Simulation summary

Crystal & Space group & System & Method & Remark & Ionization potential (IP) [eV] & experimental value \\
\hline
zinc tetracyanidoborate & - & neutral carbon-on-nitrogen antisite defect (C(N)) (site 2 of 2) in a sheet, periodic cell with 19 atoms & GAM & doubtful & 9.64 & - \\
(11-20)-oriented zinc(II) oxide surface & R3m & 9.7 Å slab & GAM & - & 5.96 & ZnO (P63mc): ionisation energy = 7.47 eV (valence band maximum relative to vacuum) \\
Ag2PbBr4 & C2/m & (110) surface, 8.5 Å film & PBEsol & - & 6.10 & - \\
(100)-oriented Ti3Pt2NiSi3 surface & Imm2 & 8.1 Å slab & HSE06 & - & 4.23 & - \\
(100)-oriented Rb2MgClBr3 surface & Immm & 10.0 Å slab & HSE12+SOC & - & 6.56 & - \\
(110)-oriented SrCaSn surface & F-43m & 16.3 Å slab & TASK & - & 3.04 & - \\
(010)-oriented Cu2HgSiSeTe3 surface & Cm & 4.3 Å slab & HSE06 & doubtful: the cells may differ in a second way, such as a distortion that only some of them made, so their differences needn't come from the stated change & 5.68 & - \\
ZrS2I2 & - & sheet & mTASK & - & 6.46 & - \\
(010)-oriented Sc2GaAlN4 surface & C2/m & 7.7 Å slab & EV93 & - & 3.41 & - \\
(100)-oriented Hg3Zn2Te5 surface & C2 & 5.0 Å slab & HISS & - & 5.78 & - \\
(010)-oriented Mg2CdO3 surface & Cc & 5.0 Å slab & HISS & - & 6.72 & - \\
Sb2STe2 & R-3m & atomically thin sheet, 1L nanosheet & HISS & - & 5.41 & - \\
(110)-oriented BaCuAs surface & I41md & 9.4 Å slab & HSE06 & - & 3.63 & - \\
(010)-oriented Ba2GaSnAs surface & P21/m & 9.2 Å slab & HSE12 & - & 3.41 & - \\
CaTlSCl & R3m & sheet, 3 layers & LDA & doubtful & 7.08 & - \\
(100)-oriented Pb4CdS5 surface & Immm & 4.1 Å slab & PBEsol & doubtful: the cells may differ in a second way, such as a distortion that only some of them made, so their differences needn't come from the stated change & 4.97 & - \\
(110)-oriented GaAl2P3 surface & C2221 & 10.4 Å slab & HISS & - & 6.24 & - \\
Cd4ZnSeTe4 & Cm & (010) surface, 6.7 Å film & MS0 & - & 5.45 & - \\
(010)-oriented strontium metasilicate surface & Pna21 & 11.3 Å slab & HSE06 & - & 6.51 & - \\
(11-20)-oriented Ga2Al2N3P surface & R3m & 8.2 Å slab & r²SCAN+SOC & - & 4.72 & - \\
(010)-oriented Sn2BiSbTe5 surface & Cm & 9.3 Å slab & TM & - & 4.47 & - \\
ditin trisulfide & - & atomically thin sheet & HISS & - & 6.38 & - \\
(100)-oriented AgHg2AlS4 surface & I-42m & 5.8 Å slab & HISS & - & 7.42 & - \\
Li2SeI6 & R-3 & atomically thin sheet, layer count 2 & r²SCAN+D4 & - & 6.59 & - \\